| compound | system | functional | remark | result |
|---|---|---|---|---|
| clean AlN(10-10) | C atom (in C4H10Al; bonded to 2 H, C and Al) of reacted AlEt3 (split into C4H10Al (on Al and N) and C2H5 (on Al)), at a coverage of 1.08/nm² | r2SCAN ΔSCF on r2SCAN+rVV10 geometries | not checked against measurements; other products may be lower | binding-energy shift ΔEB of the C 1s level relative to C with 2 H, C and Al as neighbors in gaseous Et3Al -0.31 eV; initial-state C 1s CLS referenced to C bonded to 2 H, C and Al in AlEt3 vapor 0.83 eV; screening part of the C 1s shift with respect to C bonded to 2 H, C and Al in gaseous triethylaluminium -1.14 eV |
| β-Si3N4 (0001) surface without adsorbates | C atom (in C6H17N2Si; bonded to 3 H and N; C-N 1.49 Å) of reacted SiMe2(NMe2)2 (split into C6H17N2Si (on N and Si) and H (on N)), at a coverage of 0.67/nm² | r2SCAN ΔSCF on r2SCAN+rVV10 geometries | not checked against measurements; the surface is metastable, as it has a lower form; other products may be lower | carbon 1s core-level shift (CLS) vs. the C atom with 3 H and one N as nearest neighbours in the free SiMe2(NMe2)2 molecule -0.37 eV; ΔBE_initial(C 1s) vs. C bonded to 3 H and N in SiMe2(NMe2)2(g) 0.90 eV; C 1s final-state shift referenced to C bonded to 3 H and N in the free Me2Si(NMe2)2 molecule -1.27 eV |
| bare Pnma-NiSi(010) (shortest cell edge along b) | C atom (bonded to H, 2 C and Ru; one of 4 alike) of intact adsorbed Ru(EtCp)2, at a coverage of 0.44/nm² | RPBE ΔSCF on r2SCAN+rVV10 geometries | not checked against measurements; the thin slab distorts; the surface is metastable, as it has a lower form; partly dissociated, with a bond stretched by over 18% | core-level C 1s binding-energy shift (relative to C bonded to H, 2 C and Ru in gaseous Ru(EtCp)2, a mean over 4 such atoms, after adding the adsorbate-free surface's work function) -0.51 eV |
| bare monoclinic HfO2(-111) | C atom (in C5HF6O2; bonded to O and 2 C; one of 2 alike) of reacted hexafluoroacetylacetone (enol) (split into C5HF6O2 (on Hf) and H (on O)), coverage 0.76 per nm² | HSE06 ΔSCF on r2SCAN+rVV10 geometries | not checked against measurements; other products may be lower; less sure, as electrons probably drifted into a level that the hole pulls down | core-level C 1s binding-energy shift (relative to C bonded to O and 2 C in gaseous Hhfac, a mean over 2 such atoms) -1.36 eV |
| Si0.5Ge0.5(100)-(2×1), with one H on each dimer atom | C atom (in CH3; bonded to 3 H, and to Si of the surface) of reacted ZnMe2 (split into CH3Zn (on Ge) and CH3 (on Si)), coverage 0.82 per nm² | r2SCAN ΔSCF on r2SCAN+rVV10 geometries | not checked against measurements; one random arrangement of the alloy; other products may be lower | core-level C 1s binding-energy shift (relative to C bonded to 3 H and Zn in gaseous ZnMe2) -0.59 eV; initial-state part of the C 1s shift (relative to C bonded to 3 H and Zn in gaseous ZnMe2) 1.28 eV; final-state (screening) part of the C 1s shift (relative to C bonded to 3 H and Zn in gaseous ZnMe2) -1.87 eV |
| hydroxylated m-ZrO2(-111) slab with 4.5 bridge-bonded OH per nm² of surface | C atom (in C11H24HfN3; bonded to H, 2 C and Hf; one of 5 alike) of reacted HfCp(NMe2)3 (turned into C11H24HfN3 (with H from the slab, on O)), at a coverage of 0.75/nm² | r2SCAN ΔSCF on r2SCAN+rVV10 geometries | not checked against measurements; other products may be lower | BE(C 1s) − BE(C 1s of C bonded to H, 2 C and Hf in gaseous HfCp(NMe2)3) -0.17 eV |
| bare, unpassivated (101) surface of the anatase polymorph of TiO2 | C atom (bonded to H, N and C; one of 2 alike) of intact adsorbed pyrrole, at a coverage of 0.86/nm² | PBEsol ΔSCF on r2SCAN+rVV10 geometries | not checked against measurements | core-level C 1s binding-energy shift (relative to C bonded to H, N and C in gaseous pyrrole) -0.46 eV |
| α-cristobalite SiO2(101) surface with 4.9 single silanol groups per nm² | C atom (in C6H13O3V; bonded to 3 H and C; C-C 1.52 Å; one of 2 alike) of the adsorbed product of the step O-VO(OiPr)2* + H → O-VO(OiPr)(OCMe2)* + H2 (earlier: VO(OiPr)3 binds at O-H and loses OiPr as iPrOH), at a coverage of 0.61/nm² | HSE06 ΔSCF on r2SCAN+rVV10 geometries | not checked against measurements; the product may have lower forms | core-level C 1s binding-energy shift (relative to C bonded to 3 H and C in gaseous VO(OiPr)3) -0.56 eV |